* NbSSe₇W₃ (space group Cm): r2SCAN+D3(BJ) average of the 6 shortest interatomic distances from the Nb site 2.568 angstrom